DFT results

DFT (PBEsol) predicts that AgRbBr3 in #87 (+3% [100] uniaxial strain) has a density of states N(E) averaged over approximately EF ± 0.2 eV of 0.214 states/eV per atom, a strain energy of 0.384 meV/atom and a uniaxial stress σ (positive in tension) of 0.343 GPa.
HSE06 hybrid DFT gives CdPd in #221 (lattice parameters set to PdIn values) a density of states N(E) averaged over approximately EF ± 0.2 eV of 0.352 states/eV per atom.
r2SCAN meta-GGA predicts that NbTi2SiGe5 in #5 (under 2 GPa) has a density of states N(E) averaged over approximately EF ± 0.2 eV of 0.309 states/eV per atom.
HSE06 hybrid DFT predicts that Mo5Nb2 in #12 ((001)-plane biaxial strain: -3%) has a density of states N(E) averaged over approximately EF ± 0.2 eV of 0.403 states/eV per atom, a strain energy of 46.61 meV/atom and an average in-plane stress (tensile positive) of -16.14 GPa.
r2SCAN meta-GGA predicts that Nb2TiSi2 in #127 ((001)-plane biaxial strain: -0.75%) has a density of states N(E) averaged over approximately EF ± 0.2 eV of 0.251 states/eV per atom, a strain energy of 2.321 meV/atom and an average in-plane stress (tensile positive) of -2.991 GPa.
MS-B86bl gives Pd2Co in #71 ((001)-plane biaxial strain: +2.25%) a density of states N(E) averaged over approximately EF ± 0.2 eV of 0.569 states/eV per atom, an average Fermi velocity of 5.191 10⁵ m/s, a spin polarization ratio near the Fermi energy of -48.79 % and a maximum spin magnetic moment on a single atom of 2.200 μB.
vdW-DF-cx predicts that Lu3NiGa2Al3 in P-62m (on the lattice of Sc3NiGa2Al3) has a density of states N(E) averaged over approximately EF ± 0.2 eV of 0.259 states/eV per atom.
DFT-LDA gives BiInAgCo in #31 (-0.75% [100] uniaxial strain) a density of states N(E) averaged over approximately EF ± 0.2 eV of 0.565 states/eV per atom, a strain energy of 0.210 meV/atom and a uniaxial stress σ (positive in tension) of -0.384 GPa.
OFR2 predicts that hexagonal Sb2Te (+3% [11-20] uniaxial strain) has a density of states N(E) averaged over approximately EF ± 0.2 eV of 0.075 states/eV per atom.
vdW-DF2 predicts that HfNbTi2Si4 in #47 has a density of states N(E) averaged over approximately EF ± 0.2 eV of 0.595 states/eV per atom.
TPSS gives YCa3 in #65 (under 2 GPa) a density of states N(E) averaged over approximately EF ± 0.2 eV of 1.766 states/eV per atom and an average Fermi velocity of 1.601 10⁵ m/s.
sX-LDA predicts that ScSi2 (scandium disilicide) in #225 has a density of states N(E) averaged over approximately EF ± 0.2 eV of 0.428 states/eV per atom and an average Fermi velocity of 8.478 10⁵ m/s.
HISS predicts that Pb2GaAu2 in #36 has a density of states N(E) averaged over approximately EF ± 0.2 eV of 0.237 states/eV per atom.
HISS predicts that Cd5TiSc4 in #123 has a density of states N(E) averaged over approximately EF ± 0.2 eV of 0.466 states/eV per atom, a spin polarization ratio near the Fermi energy of -5.89 % and a maximum spin magnetic moment on a single atom of 1.248 μB.
AM05 gives B2 ScAg a density of states N(E) averaged over approximately EF ± 0.2 eV of 0.874 states/eV per atom and an average Fermi velocity of 4.279 10⁵ m/s.
DFT (PBEsol) gives Ni2PtTiSi4 in #6 ([001] axis strained by -3%, remaining dimensions unchanged) a density of states N(E) averaged over approximately EF ± 0.2 eV of 0.562 states/eV per atom.
r2SCAN+SOC predicts that La3O in #182 has a density of states N(E) averaged over approximately EF ± 0.2 eV of 1.074 states/eV per atom.
HSE06 hybrid DFT predicts that InMg4Se5 in #139 has a density of states N(E) averaged over approximately EF ± 0.2 eV of 0.052 states/eV per atom.
MS0 predicts that InSc2S in #166 (-1.5% [1-100] uniaxial strain) has a density of states N(E) averaged over approximately EF ± 0.2 eV of 0.472 states/eV per atom and an average Fermi velocity of 4.269 10⁵ m/s.
SCAN+rVV10 predicts that ZnAuLaCa in #216 has a density of states N(E) averaged over approximately EF ± 0.2 eV of 0.631 states/eV per atom and an average Fermi velocity of 4.704 10⁵ m/s.
r2SCAN+SOC predicts that AlAgPtRh in #216 (under 10 GPa) has a density of states N(E) averaged over approximately EF ± 0.2 eV of 0.558 states/eV per atom and an average Fermi velocity of 4.360 10⁵ m/s.
r2SCAN meta-GGA gives GaAlCuTe4 in #16 a density of states N(E) averaged over approximately EF ± 0.2 eV of 0.499 states/eV per atom.
r2SCAN meta-GGA predicts that FeLa2O4 in #139 has a density of states N(E) averaged over approximately EF ± 0.2 eV of 0.256 states/eV per atom, a spin polarization ratio near the Fermi energy of -58.62 % and a maximum spin magnetic moment on a single atom of 3.367 μB.
rMS-RPBEl predicts that In2Au2Mg2Sr in #166 has a density of states N(E) averaged over approximately EF ± 0.2 eV of 0.407 states/eV per atom.